DFT results

* bare (001) surface of C54-TiSi2, Co atom (in C5H5Co; bonded to 5 C, and to 2 Si and 2 Ti of the surface) of reacted CoCp(CO)2 (split into C5H5Co (on Si and Ti), CO (on Ti) and CO (on Si and Ti)), coverage 0.64 per nm²: r2SCAN+rVV10 (remark: the thin slab distorts; the surface is metastable, as it has a lower form; other products may be lower) min. Co-C bond distance 2.03 Å, longest Co–C bond 2.11 Å, minimum Co–Si bond distance to the substrate 2.15 Å, d_max(Co–Si_surf) 2.20 Å, minimum Co–Ti bond distance to the substrate 2.53 Å, d_max(Co–Ti_surf) 3.11 Å